{"formula": "free-standing (100) slab of antipolar orthorhombic (Pbca) Hf0.5Zr0.5O2 with 6 cation layers", "case": "indices based on a 10.0 × 5.2 × 5.1 Å unit cell, layered Hf/Zr ordering, 2 adsorbed HCl per face, 27 Å² surface cell", "xc": "r²SCAN+rVV10", "remark": "not checked against measurements", "⟨d(Cl–cation)⟩ for surface Cl bound to 1 cation [angstrom]": 2.40, "mean net atomic charge from Bader analysis for surface chlorine bound to 1 cation [e]": -0.63, "mean d(M–O_4c) at the surface [angstrom]": 2.17, "mean Bader charge of 4-coordinate oxygen at the surface [e]": -1.33, "average M–OH bond length for surface OH coordinated to 2 cations [angstrom]": 2.16, "avg. OH Bader charge (at the surface, bound to 2 cations) [e]": -0.67}